Task: estimate the r2SCAN+SOC result for a 2D sheet of Sc₂PTe₂.
Answer: electron work function 5.69 eV